Simulation summary

Calculations on an aluminum–hafnium defect pair (Al_La–Hf_La) in A-type La2O3 (q = -1, point group C1) with PBEsol at r2SCAN's lattice yield a mean distance from Al to 4 O neighbours (for the defect's Al) of 1.806 Å. With PBEsol at r2SCAN's lattice, we obtain for aluminum incorporated on the yttrium sublattice in cubic Y2O3 (Ia-3) (q = +1, C1 with pseudo-C2 symmetry) a mean distance from Al to 4 O neighbours (for the defect's Al) of 1.870 Å.